First-principles data

At the rVV10 level, C4H10N2S4 [P2_1/c] (at 6 GPa) shows a lowest optical-branch frequency at the BZ center (negative for an imaginary mode) of 55.37 1/cm.
According to r2SCAN+D3(BJ), BNH2 [P43212] (at 1.5 GPa) has a lowest optical-branch frequency at the BZ center (negative for an imaginary mode) of 63.97 1/cm.